DFT results

1. MoBiF6 (space group R-3): r2SCAN volume 15.9 Å³/atom
2. CaTiIrAl (space group P4/nmm): r2SCAN volume 17.3 Å³/atom
3. Cs2NaZnF6 (space group Fm-3m): HSE06 volume 17.1 Å³/atom
4. Hg2BeSTe2 (space group I-4m2): PBEsol volume 27.1 Å³/atom
5. Be2Zn5S7 (space group R3m): HSE06 volume 18.3 Å³/atom
6. TiCo6Ge6 (space group P6/mmm), -0.75% uniaxial strain along [0001]: PET-OMat-S (machine-learned potential) volume 12.9 Å³/atom
7. SrMg2Ti2O7 (space group Cm), Cm atomic arrangement with 50% mixed pairs: HSE06 volume 11.3 Å³/atom
8. ordered Ba1.5Ca0.5Ag2SeTeF2 (space group I4mm): HSE06 volume 23.0 Å³/atom
9. LaTaN2O (space group Fmmm), -1.5% uniaxial strain along [100]: PBEsol volume 12.8 Å³/atom
10. Cu2SrSnSe4 (space group I-42m), at a pressure of 6 GPa: PBEsol volume 21.4 Å³/atom
11. Ag3AuIn5Sn3 (space group Cm): r2SCAN volume 24.4 Å³/atom
12. MnBr3 (space group R-3), spin-unpolarized: optPBE-vdW volume 25.9 Å³/atom